{"compound": "Cs2CdSnI6", "space_group": "Fm-3m, No. 225", "method": "DFT-HSE06", "E_form [eV atom⁻¹]": -1.12}
{"compound": "KTaN2", "space_group": "I-42d, No. 122", "method": "DFT-PBEsol", "electron effective mass m* [m_e]": 0.58}
{"compound": "HfZr2Co6Sn3", "space_group": "Immm, No. 71", "method": "DFT-HSE06", "theoretical band gap [eV]": 0.00}
{"compound": "TiMnGa", "space_group": "I4mm, No. 107", "method": "LDA (VWN)", "theoretical lowest direct band-gap energy E_dir [eV]": 0.530}
{"compound": "CoRh3Se8", "space_group": "R-3m", "method": "r2SCAN+rVV10", "mean atomic volume [Å^3/atom]": 20.1}
{"compound": "MgZn3Zr4Rh4", "space_group": "I4mm, No. 107", "method": "r2SCAN+rVV10", "density of states within about 0.4 eV of the Fermi energy [states/eV per atom]": 0.581}
{"compound": "TaRu2", "space_group": "Cmmm, No. 65", "method": "HSE12", "theoretical band gap [eV]": 0.00}
{"compound": "MnFeGa2", "space_group": "P4/mmm", "method": "DFT (LDA)", "magnetization M [Bohr magnetons per atom]": 0.99}
{"compound": "ordered Al0.5Ga0.5Pt", "space_group": "I4/mmm, No. 139", "method": "DFT-HSE06", "theoretical band gap [eV]": 0.00}
{"compound": "Cu2FeI4", "space_group": "I-42m", "method": "MACE-MPA-0 (machine-learned potential)", "GH [GPa]": 9.37, "Hill-averaged Young's modulus [GPa]": 23.77, "maximum zone-centre vibrational frequency of the computational cell [1/cm]": 187.1, "ν_VRH": 0.268, "polycrystalline P-wave velocity [km/s]": 2.433, "transverse sound velocity vt of the polycrystalline aggregate [km/s]": 1.370}
{"compound": "BaSr3Au2O4I2", "space_group": "Cm, No. 8", "method": "DFT-r2SCAN", "directionally averaged hole effective mass (harmonic mean) [m_e]": 5.384, "maximum zone-centre vibrational frequency of the computational cell [1/cm]": 590.0, "excess enthalpy over a mechanical mixture of R-3m Ba2AuO2I and R-3m Sr2AuO2I [meV atom⁻¹]": 5.507}
{"compound": "NiPd4Bi", "space_group": "C2/m", "method": "DFT-r2SCAN", "lattice constant a [Å]": 4.856, "b-axis length [Å]": 8.594, "unit-cell parameter c [Å]": 4.780, "crystal density [g/cm³]": 12.21, "average distance from each atom to its closest neighbor [Å]": 2.775, "mean Ni–neighbor distance (12 nearest neighbors) [Å]": 2.804}
{"compound": "YZnCuSi2", "space_group": "I-4m2, No. 119", "method": "DFT-HSE06", "elastic modulus C33 [GPa]": 178.5, "elastic modulus C44 [GPa]": 58.80, "ν_VRH": 0.264, "polycrystalline P-wave velocity [km/s]": 5.718, "transverse sound velocity vt of the polycrystalline aggregate [km/s]": 3.236, "Debye temperature ΘD from the average sound velocity [K]": 420.9}
{"compound": "In3GaPAs3", "space_group": "Amm2", "method": "r2SCAN+D4", "remark": "doubtful: it includes the strain energy of another functional's geometry", "E_form [eV atom⁻¹]": -0.36}
{"compound": "Pb3CdTe4", "space_group": "Pmmm, No. 47", "method": "DFT-HSE06", "remark": "doubtful: the gap is so narrow that the bands may be crossed or inverted", "theoretical band gap [eV]": 0.11}
{"compound": "IrAl2", "space_group": "P-62m, No. 189", "method": "MACE-MPA-0 (machine-learned potential)", "remark": "without LO-TO splitting", "top zone-centre optical mode [1/cm]": 399}